First-principles data

With r2SCAN meta-GGA, we obtain for intermetallic Ca$_2$PdPtIn (space group No. 5) a bulk modulus K of 70 GPa.
With HSE06+D3(BJ), we obtain for a freestanding sheet of ThBrCl (space group No. 11) (2 layers) a computed energy gap of 0.00 eV.